Compound & Symmetry & Case & Method & Remark & Result \\
\hline
an adlayer of CH3CH(CH2)CH3 on Al-terminated Ni2Al3(10-11) & - & 1.21 nm² cell & rev-vdW-DF2 & - & work function (3.3 per nm²) 3.87 eV; mean Bader charge per adsorbate (3.3 per nm²) -0.76 e; work function (4.1 per nm²) 4.14 eV; mean Bader charge per adsorbate (4.1 per nm²) -0.73 e; work function (5.0 per nm²) 4.07 eV; mean Bader charge per adsorbate (5.0 per nm²) -0.72 e \\
gaseous NCO & - & name: the neutral radical of the isocyanato ligand & G0W0@ωB97X-D3(BJ)//ωB97X-D3(BJ) & not checked against measurements & binding energy of occupied level 1 (counted from the highest, with levels of like energy grouped) 12.1 eV; binding energy of occupied level 2 (counted from the highest, with levels of like energy grouped) 12.6 eV; binding energy of occupied level 3 (counted from the highest, with levels of like energy grouped) 13.5 eV; binding energy of occupied level 4 (counted from the highest, with levels of like energy grouped) 15.1 eV; binding energy of occupied level 5 (counted from the highest, with levels of like energy grouped) 15.8 eV; binding energy of occupied level 6 (counted from the highest, with levels of like energy grouped) 16.4 eV \\
amorphous form of GaF$_{3}$ & - & ligand transfer F* + SiHCl(CH3)2 → Cl* + SiHF(CH3)2, which hands Cl to a top Ga atom (originally bonded to 5 F), 1.39 nm² cell & r²SCAN+rVV10 & this method missed its lab check on barriers; one site of one small amorphous model & activation barrier (from the adsorbed state) 0.27 eV; transition-state energy (relative to the separated reactants) -0.38 eV; reverse barrier (from the adsorbed products) 0.93 eV \\
cubic aluminum arsenide (AlAs) & F$\bar{4}$3m, #216 & in shear on (110) along [1-10], other stresses relaxed & r²SCAN & this method missed its lab check; another distortion may set in much earlier & ideal shear strength (first peak of the true stress) 8.68 GPa; ratio of the ideal strength to the shear modulus 0.283 \\